Simulation summary

At the vdW-DF-C09 level, CaMg2H6 (P4/mmm) shows a harmonic mean of the directional hole effective masses of 0.563 m₀.
According to r²SCAN+D4, RbHCl2 (I4/mcm) (remark: doubtful) has a harmonic mean of the directional hole effective masses of 1.520 m₀.
According to DFT (LDA), CaZnAsF (P4/nmm) (remark: doubtful) has a harmonic mean of the directional hole effective masses of 0.335 m₀.
At the DFT (r2SCAN) level, Li3VSe2Te2 (Cmm2) (remark: doubtful) shows a harmonic mean of the directional hole effective masses of 1.135 m₀.
At the r²SCAN+D4 level, Rb6Au2IBr3 (C2) (remark: doubtful) shows a harmonic mean of the directional hole effective masses of 2.449 m₀.
At the mTASK level, SrNb2O6 (Pbam) (remark: doubtful) shows a harmonic mean of the directional hole effective masses of 1.706 m₀.
At the DFT-PBEsol level, Th4N4Cl3F (Cm) shows a harmonic mean of the directional hole effective masses of 1.084 m₀, a Hill shear modulus of 14.48 GPa, a Hill-averaged Young's modulus of 36.67 GPa, a maximum phonon frequency at Γ (simulation cell) of 607.5 cm⁻¹, a Hill-averaged Poisson ratio of 0.266 and a longitudinal sound velocity vl (polycrystalline) of 2.557 km s⁻¹.
According to DFT (LDA), Cs2TeBr4I2 (I4/mmm) has a harmonic mean of the directional hole effective masses of 0.940 m₀.
According to DFT (r2SCAN), NaAg3Cl3Br (P4/mmm) has a harmonic mean of the directional hole effective masses of 0.599 m₀, a maximum phonon frequency at Γ (simulation cell) of 204.5 cm⁻¹ and an energy of mixing ΔE_mix (reference states: Na4Cl3Br and Ag4Cl3Br, both in space group Pm-3m) of 2.743 meV per atom.
According to TM, RbCsAg3AuP2 (Cm) has a harmonic mean of the directional hole effective masses of 0.290 m₀ and an energy of mixing ΔE_mix (reference states: RbCsAu4P2 and RbCsAg4P2, both in space group I-4m2) of -3.489 meV per atom.
At the DFT (LDA) level, CaZrP2O8 (P-3m1) (remark: doubtful) shows a harmonic mean of the directional hole effective masses of 2.866 m₀.
According to WC, HgAlSeI (P3m1) has a harmonic mean of the directional hole effective masses of 0.639 m₀.
According to DFT (LDA), Ca2SbI (R-3m) has a harmonic mean of the directional hole effective masses of 0.431 m₀.
According to r²SCAN+rVV10, Mg3Hf3Ir3In2Ga (Imm2) (remark: doubtful) has a harmonic mean of the directional hole effective masses of 0.562 m₀.
According to WC, Ba2AgAs (R3m) has a harmonic mean of the directional hole effective masses of 0.811 m₀.
At the r²SCAN+rVV10 level, AsScSeTe2 (R-3m) shows a harmonic mean of the directional hole effective masses of 0.242 m₀.